## PbRhTiLi in F-43m, no. 216
PBEsol results
Voigt–Reuss–Hill shear modulus: 48.29 GPa
E_VRH: 128.8 GPa
single-crystal elastic constant C11: 169.9 GPa
single-crystal elastic constant C12: 108.5 GPa
single-crystal elastic constant C44: 65.49 GPa

## Ba2SrBi2 in P-3m1
PET-OMat-S+D3(BJ) (machine-learned potential) results
incompressibility: 25 GPa

## Ga3RuCaLi in R3m, no. 160, +0.75% biaxial strain parallel to (0001)
r²SCAN results
atomic volume: 17.7 Å³ per atom

## ZrBaO3 in P63/mmc, no. 194
HSE06 results
theoretical band gap Eg: 4.69 eV
experiment: ZrBaO3 (cubic perovskite, Pm-3m): band gap 5.3 eV